According to SevenNet-l3i5 (machine-learned potential), hexagonal MgBi₂ (space group P6/mmm) has a volume per atom of 30.6 Å^3/atom.